R-Nb₂O₅ [C2/m], -1.2% uniaxial strain along [001] / GLLB-SC / harmonic mean of the directional hole effective masses 2.185 m_e
tetragonal CaLi₂AsP [I4mm] / DFT (PBEsol) / E_f -0.81 eV atom⁻¹
C5H10N2NiO8 [P-1], at 4 GPa / BEEF-vdW (remark: without LO-TO splitting) / highest phonon wavenumber at q = 0 (without LO–TO splitting) 3600 1/cm
SrGa2O4 [Pnma], on the lattice of CaGa2O4 / evGW0@r²SCAN / theoretical bandgap energy 5.76 eV [experimental value: unstrained SrGa2O4 (phase not stated): optical gap 4.7 eV (optical absorption)]
In2Al2P3Sb [R3m], -2% biaxial strain in the (11-20) plane / r2SCAN meta-GGA / N(E) within ~0.2 eV of EF 0.046 states/eV per atom / total energy per atom referenced to zero strain 8.603 meV per atom / mean in-plane normal stress in the tension-positive convention -2.777 GPa
orthorhombic SnAg₂Se₃ [Cmc2₁] / MACE-MPA-0 (machine-learned potential) / average volume per atom 28.8 Å³ per atom
RhPtNiGa [F-43m], +2.25% biaxial strain in the (110) plane / DFT-LDA / N(E) within ~0.2 eV of EF 1.222 states/eV per atom / Fermi-surface average of vF 1.848 10⁵ m/s / spin polarization P close to the Fermi level -51.53 % / maximum spin magnetic moment on a single atom 0.498 μB / MAE (positive for easy axis) 0.015 meV per atom / uniaxial magnetocrystalline anisotropy constant Ku (positive for easy axis) 0.185 MJ/m³
cubic IrHfLiGe [F4̄3m] / WC / bulk modulus B 165 GPa
trigonal La₂NOCl [P3m1] / r2SCAN meta-GGA (remark: without LO-TO splitting) / highest phonon wavenumber at q = 0 (without LO–TO splitting) 509 1/cm
orthorhombic VZrS₂ [Pmma] / PBEsol+DMFT / long-time d-shell moment in the paramagnet (maximum over sites) 1.799 μB / largest equal-time local magnetic moment of any d shell 2.482 μB / m*/m_band 3.208
tetragonal Al₂Fe₃Ti [P4/mmm], -3.6% biaxial strain in the (001) plane / PBEsol+SOC / N(E) within ~0.2 eV of EF 0.930 states/eV per atom / maximum spin magnetic moment on a single atom 0.923 μB / maximum absolute site-resolved orbital moment m_orb 0.047 μB
tetragonal Bi₂Ca₅O₂ [P4/mmm] / r2SCAN meta-GGA / ρ_calc 4.959 g/cm^3 / mean nearest-neighbour (NN) spacing 2.563 Å / unit cell dimension a 4.784 Å / cell parameter along the c axis 9.515 Å / avg. NN distance at the Ca site (2 neighbors) 2.390 Å
cubic IrCa₈ [Fm3̄m] / r2SCAN meta-GGA / ρ_calc 2.409 g/cm^3 / mean nearest-neighbour (NN) spacing 3.020 Å / unit cell dimension a 11.22 Å / avg. NN distance at the Ir site (6 neighbors) 2.749 Å
monoclinic SnTe₂ [P2₁/c] / vdW-DF2 (remark: doubtful: the gap is so narrow that the bands may be crossed or inverted) / theoretical minimum direct energy gap 0.437 eV
monoclinic BiLaSrBaO₆ [Cm] / DFT (PBEsol) / threshold energy for strong absorption (10 per micrometer) 2.743 eV / R(589 nm) 18.03 % / 589 nm refractive index 2.476 / optical constant k at λ = 589 nm 0.001 / 193 nm refractive index 2.707 / optical constant k at λ = 193 nm 1.659
tetragonal CoFe₆Si [P4/mmm], +1.5% biaxial strain in the (110) plane, other dimensions held / r2SCAN meta-GGA / N(E) within ~0.2 eV of EF 0.660 states/eV per atom / spin polarization P close to the Fermi level -46.96 % / maximum spin magnetic moment on a single atom 2.599 μB
orthorhombic Al₂AgPd₆ [Fmmm] / MACE-MPA-0 (machine-learned potential) / min. optical phonon freq. at Γ (imag. as negative) 64.69 1/cm
orthorhombic Zn₃MnTe₂Se₂ [Cmm2] / SevenNet-l3i5 (machine-learned potential) (remark: not the ground state) / Voigt–Reuss–Hill shear modulus 13.79 GPa / Young's modulus (Voigt–Reuss–Hill average) 34.82 GPa / νH 0.263 / polycrystalline longitudinal sound velocity 2.885 km/s / shear sound speed (polycrystalline) 1.637 km/s / θD from elastic constants 181.1 K
tetragonal FeLuSi [P4/nmm] / HSE06 hybrid DFT (remark: doubtful: a missing or small moment may come from starting with too little spin, or none) / energy difference ΔE with respect to the Pnma phase -131.5 meV per atom
tetragonal Zn₂Pb₂SeTe₃ [P4̄m2], at 1.5 GPa / r²SCANh / theoretical minimum direct energy gap 1.457 eV / median energy of optical transitions 4.092 eV
Au2In4Pb [I4mm] / PET-OMAD-S (machine-learned potential) / E_f -0.07 eV atom⁻¹
YSeF [C2/m] / vdW-DF-cx / average electron effective mass 0.70 m_e
cubic La₂CaO₄ [Fd3̄m] / DFT (PBEsol) / average volume per atom 18.2 Å³ per atom
rhombohedral Co₄VSc₃ [R3̄m] / r2SCAN meta-GGA (remark: doubtful) / total magnetic moment per atom 0.27 Bohr magnetons per atom